Computed values

Within PBEsol, the band of the umbrella of CH3 bonded to Si (2 modes per cell) at the reacting site after the step O-H* + SiMe2(NMe2)2 → O-SiMe2(NMe2)* + HNMe2 on hydroxylated (1̄11)-oriented monoclinic HfO₂ surface with 2.3 × 10¹⁴ terminal and 2.3 × 10¹⁴ bridging OH per cm² (cell covering 1.3 square nanometres) (remark: such values missed their lab check in r2SCAN+rVV10; the product may have lower forms) is found to have an intensity-weighted band centre (harmonic) of 1201 cm⁻¹.

Within rev-vdW-DF2, the band of the Si-N stretch of NH bonded to two Si (mixed with the rock of NH2 bonded to Si; bend of NH bonded to two Si; one mode per cell) on a-Si₃N₄ with 4.3 NH₂ sites/nm² and 4.3 NH sites/nm² (cell covering 1.2 square nanometres) (remark: such values missed their lab check in r2SCAN+rVV10; one small patch, and a learned potential made the glass; less sure, as it couples to atoms that were held) is found to have a band position (harmonic approximation) of 878 cm⁻¹.

The band of the Si-O stretch of O bonded to Hf and Si (mixed with the Hf-O stretch of O bonded to Hf and Si; one mode per cell) at the reacting site before the step O-HfCl3* + NH3 → O-HfCl2(NH2)* + HCl (earlier: HfCl4 binds at O-H and loses Cl as HCl) on α-cristobalite SiO₂(101) slab bearing 4.9 single silanols (≡Si-OH) per square nanometer of surface (cell covering 1.6 square nanometres) was studied in rev-vdW-DF2 (remark: such values missed their lab check in r2SCAN+rVV10), where its band position (harmonic approximation) equals 997 cm⁻¹.

The band of the umbrella of GeH3 bonded to Ge (one mode per cell) at the reacting site after the step GeH4(g) → GeH3* + H* (at the two atoms of one dimer (bare Si and bare Ge)) on (001) face of silicon (2×1 structure, rest of the surface covered with H) (cell covering 2.4 square nanometres) was studied in r²SCAN+rVV10 (remark: the product may have lower forms), where its band position (harmonic approximation) equals 772 cm⁻¹ and its harmonic wavenumber ν̃ of the deuterated analogue (D instead of H) equals 554 cm⁻¹.

A nearest-neighbor Ti_Si–Cᵢ pair in 4H-SiC (4H polytype, charge -2, Cs symmetry, local vibrational mode: the 2nd highest of 2, mainly a stretch of Si-C) was studied in PBEsol at r²SCAN's lattice, where its harmonic wavenumber ν̃ equals 1016 cm⁻¹.

The band of the torsion of OH2 bonded to Ga (mixed with the bend of OH bonded to Ga; the highest in wavenumber of 3 such; one mode per cell) on OH/H₂O-terminated GaN(0001) (3:1 ratio, all surface Ga atoms capped) (cell covering 1.0 square nanometres) was studied in PBEsol (remark: the slab has an unscreened polarization field), where its band position (harmonic approximation) equals 910 cm⁻¹.

N_Ge in diamond-cubic Ge (at the measured lattice, charge +1, Td symmetry, local vibrational mode: the only one, 3-fold degenerate) was studied in HSE06, where its vibrational wavenumber in the harmonic approximation using a cell with 64 sites and a single k point equals 417 cm⁻¹.

The band of the bend of OH bonded to two Zr (the 3rd highest in wavenumber of 4 such; one mode per cell) at the reacting site after the step O-H* + MoO2Cl2 → O-MoO2Cl* + HCl on hydroxylated (1̄11) surface of monoclinic ZrO₂ with 4.5 bridging OH groups per nm² (cell covering 1.3 square nanometres) was studied in rev-vdW-DF2 (remark: such values missed their lab check in r2SCAN+rVV10; the product may have lower forms), where its band position (harmonic approximation) equals 688 cm⁻¹.

Within RPBE at r²SCAN's lattice, a nearest-neighbor N_O–N_O pair in corundum (Al₂O₃) (charge +2, C1 symmetry, local vibrational mode: the only one, mainly a stretch of N-N) (remark: its lab check passed, but had no case like this) is found to have a harmonic wavenumber ν̃ of 1311 cm⁻¹.

The band of the C-C stretch of CH bonded to two C and Ru (the 2nd highest in wavenumber of 4 such; one mode per cell) at the reacting site after the step aniline → NHPh* + H* (aniline dissociates at a bond to H) on Ru(0001) with no preadsorbed species (cell covering 1.0 square nanometres) was studied in PBEsol (remark: such values missed their lab check in r2SCAN+rVV10; the product may have lower forms), where its band position (harmonic approximation) equals 1349 cm⁻¹.

Within PBEsol at r²SCAN's lattice, a nearest-neighbor B_Al–O_N pair in wurtzite AlN (charge +1, Cs symmetry, local vibrational mode: the 2nd highest of 2) (remark: may lie within the host's longitudinal optical band) is found to have a harmonic wavenumber ν̃ of 963 cm⁻¹.